First-principles data

1. FrTl2Cl3 (space group I4/mmm), neutral Fr vacancy, 30-atom cell, from the pure elements: r²SCAN formation energy 4.78 eV
2. CsIrS2 (space group P63/mmc), point defect Cu(i)^0, relative to the pure elements, supercell of 32 atoms: PET-OMat-S (machine-learned potential) formation energy 2.43 eV